Calculated properties

Q: What does r²SCAN give for TaFeCo4 (P4/mmm)?
A: The bulk modulus is 197 GPa.

Q: What does r2SCAN+rVV10 give for RbGe (P-43n, no. 218)?
A: The calculated band gap is 1.4 eV.

Task: estimate the HSE result for IrOs3LaSb12 (R-3, no. 148).
Answer: calculated band gap 0.7 eV

Task: estimate the r2SCAN+rVV10 result for BiNdBr (P4/nmm, no. 129).
Answer: shear modulus 10 GPa and Young's modulus 28 GPa

Q: What does r²SCAN give for WVKO6 (Cc, no. 9)?
A: The formation energy is -2.4 eV/atom.

Task: estimate the the Boltzmann equation for a metal (on r2SCAN's electron-phonon coupling, with PBEsol's spin-orbit correction) result for Sc4SbS3 (P6_3/mmc, no. 194).
Answer: mean free path of electrons at 300 K in r2SCAN, with any correction for spin-orbit coupling 2.7 nm, phonon-limited resistivity at 300 K in r2SCAN, with any correction for spin-orbit coupling 64.92 μΩ cm, resistivity at 300 K of a square wire 8 nm wide in r2SCAN, with any correction for spin-orbit coupling 56.5 μΩ cm, Drude lifetime of the electrons at 300 K in r2SCAN, with any correction for spin-orbit coupling 6.4 fs, ratio of the highest to the lowest resistivity by direction 6.49 and phonon-limited resistivity at 300 K along the best direction 46.62 μΩ cm

Q: What does GGA-PBEsol give for ReWTi2 (Fm-3m, no. 225)?
A: The volume is 15 Å³/atom.

Task: estimate the r2SCAN+rVV10 result for ZnAgKTe2 (Pnma, no. 62).
Answer: net magnetic moment 0.0 μB/atom

Q: What does r2SCAN+rVV10 give for MgCdIn2 (F-43m)?
A: The spin polarisation of the current, negative for the minority spin is 0.00 %, the root-mean-square Fermi velocity is 13.88 10⁵ m/s, the lowest plasma frequency of any direction is 9.08 eV, the resistivity times mean free path is 8.9 10⁻¹⁶ Ω m², the resistivity times mean free path, along the best axis is 8.9 10⁻¹⁶ Ω m² and the resistivity times mean free path, along the worst axis is 8.9 10⁻¹⁶ Ω m².

Task: estimate the HSE06+D3 result for Zn2SnGeP4 (I-4).
Answer: volume 21 Å³/atom

Q: What does r²SCAN give for Sc3As2Te (P-3m1, no. 164)?
A: The resistivity at 300 K of a square wire 8 nm wide in r2SCAN is 37.1 μΩ cm.

Task: estimate the HSE result for Ti3PbO7 (P2_1/m, no. 11).
Answer: net magnetic moment 0.0 μB/atom

Task: estimate the HSE result for PtAs2 (Pa-3, no. 205).
Answer: calculated least direct gap 1.44 eV

Q: What does r2SCANh give for Li5Sc4NbRh4CdSn5 (I-4)?
A: The volume is 17 Å³/atom.

Task: estimate the r2SCAN+rVV10 result for the (10-10) surface of CdIn (P63/mmc).
Answer: work function 4.1 eV

Q: What does G0W0 with the Wannier-Mott model (from r2SCAN) give for SnTh5O12 (Pca2_1, no. 29) (remark: estimated for the indirect exciton, with the direct one at 4.32 eV, and with the binding by the Wannier-Mott model)?
A: The calculated optical gap by G0W0 and the Bethe-Salpeter equation is 4.08 eV.

Q: What does r2SCAN+rVV10 give for In2CaAs2Se2S2 (R-3m, no. 166)?
A: The formation energy is -0.9 eV/atom.

Q: What does PBE0 give for TiGaAcSrO6 (P2_1/m, no. 11)?
A: The calculated least direct gap is 5.71 eV, the calculated band gap with spin-orbit coupling is 5.71 eV, the density is 7.29 g/cm³ and the energy above competing phases is 3 meV/atom.

Q: What does r2SCAN+rVV10 give for PdZnO3 (R3c, no. 161)?
A: The bulk modulus is 209 GPa.

Task: estimate the r2SCAN+rVV10 result for AgTe (Fm-3m, no. 225).
Answer: shear modulus 20 GPa and Young's modulus 56 GPa

Task: estimate the Boltzmann equation in r2SCAN+U result for MnPdPt2O6 (Cccm).
Answer: share of the lattice thermal conductivity that is tunnelling between modes at 300 K by the Boltzmann equation in r2SCAN+U 1.81 % and mean width of the phonons, as a share of their frequency, at 300 K by the Boltzmann equation in r2SCAN+U 0.72 %

Task: estimate the r²SCAN result for K2AsP (P2_12_12_1, no. 19) (temperature: 300).
Answer: lattice thermal conductivity in its best direction at 300 K by the Boltzmann equation in r2SCAN 1.31 W/(m K), mean lattice thermal conductivity with one isotope of each element at 300 K by the Boltzmann equation in r2SCAN 0.96 W/(m K), share of the heat-carrying phonons' scattering that is by four-phonon collisions at 300 K by the Boltzmann equation in r2SCAN 10.5 %, free path beyond which half of the heat is carried at 300 K by the Boltzmann equation in r2SCAN 11.0 nm, lattice thermal conductivity along a at 300 K by the Boltzmann equation in r2SCAN 0.75 W/(m K) and lattice thermal conductivity along b at 300 K by the Boltzmann equation in r2SCAN 1.31 W/(m K)

Task: estimate the r²SCAN result for Y4ON3 (C2/m, no. 12).
Answer: density 5.96 g/cm³, cohesive energy 6.53 eV/atom and states at Fermi level 0.158 per eV per atom

Q: What does r²SCAN give for Ba6O5 (P4/mmm)?
A: The least plasma energy over polarisations is 1.37 eV, the ratio of the second-greatest to the greatest of the three principal plasma energies is 1, the share of sunlight that a flat surface absorbs is 76 %, the plasmonic quality −ε1/ε2 at 1550 nm is 1.44, the reflectance at 1550 nm is 53 % and the contrast of the reflectance between polarisations at 1550 nm is 38 points.

Task: estimate the r2SCANh result for IrOsBaB2 (I-4m2, no. 119).
Answer: calculated band gap 0.0 eV

Q: What does ensemble Monte Carlo (on r2SCAN's valleys corrected by HSE06) give for In2Cd2MgAs2Se2S (Imm2, no. 44) (bands: hse06, direction: fastest, kelvin: 300, field: 100, length: 50)?
A: The maximum drift velocity of electrons is 2.25 10⁷ cm/s, the field at which electrons reach 90% of their maximum velocity is 13 kV/cm, the field at the electrons' peak velocity is 18 kV/cm, the fall of the electrons' velocity between the field of its maximum and twice that field is 31 %, the mean velocity of electrons over their first 50 nm at 100 kV/cm is 4.62 10⁷ cm/s and the electron mobility along the field by Monte Carlo is 2000 cm²/(V s).

Q: What does r²SCAN give for PaMgCSb (P4/nmm) (temperature: 300)?
A: The lattice thermal conductivity in its best direction at 300 K by the Boltzmann equation in r2SCAN is 8.83 W/(m K), the mean lattice thermal conductivity with one isotope of each element at 300 K by the Boltzmann equation in r2SCAN is 6.75 W/(m K), the share of the heat-carrying phonons' scattering that is by four-phonon collisions at 300 K by the Boltzmann equation in r2SCAN is 6.8 %, the free path beyond which half of the heat is carried at 300 K by the Boltzmann equation in r2SCAN is 20.3 nm, the lattice thermal conductivity along a at 300 K by the Boltzmann equation in r2SCAN is 8.83 W/(m K) and the lattice thermal conductivity along b at 300 K by the Boltzmann equation in r2SCAN is 8.83 W/(m K).

Task: estimate the r²SCAN result for Re6OsIr (P-6m2).
Answer: density 21.47 g/cm³, energy above competing phases 6 meV/atom, cohesive energy 7.71 eV/atom and states at Fermi level 0.65 per eV per atom

Q: What does r2SCAN+U give for TiCaO2 (P6_3/mmc, no. 194)?
A: The formation energy is -2.8 eV/atom.

Q: What does r2SCAN+rVV10 give for ZnN2O2F4 (P2_1/c, no. 14)?
A: The formation energy is -1.2 eV/atom.

Q: What does r²SCAN give for BaRuGe3 (I4mm)?
A: The formation energy is -0.4 eV/atom.

Q: What does r²SCAN give for ReMo2WK2O12 (R-3m, no. 166)?
A: The formation energy is -2.1 eV/atom.